DFT results

CaGeTe2 (space group Imma); DFT-HSE06; theoretical E_gap: 1.19 eV
GaAlBi2 (space group P63mc); r2SCAN+D3(BJ) (remark: doubtful); near-Fermi-level density of states (DOS, window half-width ≈ 0.2 eV): 0.373 states/eV per atom